First-principles data

When the initial uptake of MoCl5 after the inhibitor 3-hexyne (100 Pa; a full layer wherever it stays) on bare Mo(110) versus β-Si3N4(0001) with 6.0 OH and 6.0 NH per nm² (precursor at 10 Pa) is calculated with transition-state theory on optB88-vdW//r2SCAN+rVV10 (no better than guessing on published processes) (remark: r2SCAN+rVV10 missed its lab check on sticking probabilities; first steps on ideal surfaces, not a film's selectivity; the limits are for a further step that takes 1 s or no time; the slab has a lower form; this approach missed its lab check on selectivity; uptake on Mo(110) is rough; uptake on hydroxylated Si3N4 may be too high), the lower limit of log10 of the uptake rate on Mo(110) over that on hydroxylated Si$_3$N$_4$ at 250 °C is -0.8, the lower limit of log10 of the uptake rate on Mo(110) over that on hydroxylated Si$_3$N$_4$ at 400 °C is -0.4, the lower limit of log10 of the uptake rate on Mo(110) over that on hydroxylated Si$_3$N$_4$ at 550 °C is -2.8, the upper limit of log10 of the uptake rate on Mo(110) over that on hydroxylated Si$_3$N$_4$ at 250 °C is 3.4, the upper limit of log10 of the uptake rate on Mo(110) over that on hydroxylated Si$_3$N$_4$ at 400 °C is 4.2 and the upper limit of log10 of the uptake rate on Mo(110) over that on hydroxylated Si$_3$N$_4$ at 550 °C is 3.8.